Simulation summary

Compound; Case; Theory; Remark; log10 of the reaction probability per impingement at T = 250 °C
bare TiN(100); "reaction [C4H9S]* + MoO2(acac)2 → acac* + [C4H9S]MoO2(acac) (MoO2(acac)2 = bis(acetylacetonato)dioxomolybdenum) at a full inhibitor layer of butanethiol (bound by BuSH → C4H9S* + ½ H2; 5.6 per nm²), less one molecule per cell,, 1.78 nm² cell, gas at 10 Pa"; transition-state theory on r²SCAN+rVV10; "not checked against measurements; a higher saddle may lie on the way; a structure isn't fully relaxed; from a constrained structure, not a true saddle; the reference layer relaxed to a lower form; with estimated vibrations"; -28.2